Computed values

Crystal & Symmetry & Method & Remark & Heat of formation [eV atom⁻¹] & measured \\
\hline
Sn$_{5}$Ge$_{3}$O$_{8}$ & Cm & optB86b-vdW & doubtful: it includes the strain energy of another functional's geometry & -1.39 & - \\
Pb2TaTiO6 & Fm-3m & LDA & doubtful: it includes the strain energy of another functional's geometry & -2.63 & - \\
Nb$_{2}$CS MAX phase & - & PET-OMAD-S (machine-learned potential) & - & -0.93 & - \\
HfTi$_{3}$ & P$\bar{6}$m2 & PET-OMAD-S (machine-learned potential) & - & 0.04 & - \\
Pb$_{2}$TiVO$_{6}$ & P4/mmm & LDA & doubtful: it includes the strain energy of another functional's geometry & -2.43 & - \\
α-PbO & P4/nmm & rev-vdW-DF2 & - & -1.24 & formation enthalpy -219 kJ/mol (litharge, 298 K) \\
ZrSn4S8Se2 & P3m1 & optB88-vdW & doubtful: it includes the strain energy of another functional's geometry & -0.74 & - \\
GaSbSeTe$_{2}$ & Imm2 & rev-vdW-DF2 & - & -0.15 & - \\